Computed values

At the TASK level, oxygen interstitial close to the amorphous HfO2/amorphous In2O3 interface (2.5 Å from interface 1 in a-HfO2, coordinated by 2 Hf and 1 O in the +2 charge state and by 3 Hf in the -2 charge state) (remark: one site in one model; a metastable level in HSE06; the same calculation in HSE06 missed its lab check) shows a defect level (+1/0) above E_V of a-In2O3 of 0.17 eV.